| formula | space group | method | computed VBM–CBM gap [eV] |
|---|---|---|---|
| Zr3NiAl2C | Fd-3m | r²SCAN | 0.00 |
| UMnTl<sub>2</sub>Te<sub>4</sub> | P2/m, no. 10 | HSE06 | 0.61 |
| PdCaAs | Pnma, no. 62 | r²SCAN | 0.00 |
| Al<sub>2</sub>AuPdLa | P4/nmm, no. 129 | r²SCAN | 0.00 |
| Ca<sub>3</sub>P<sub>3</sub>N<sub>7</sub> | P2/c, no. 13 | HSE06 | 4.60 |
| GdCI | C2/m, no. 12 | HSE06 | 0.00 |
| NaAgOsCl6 | P-31c | r²SCAN | 0.21 |
| CuRh<sub>2</sub>Cr | Pmmm, no. 47 | r²SCAN | 0.00 |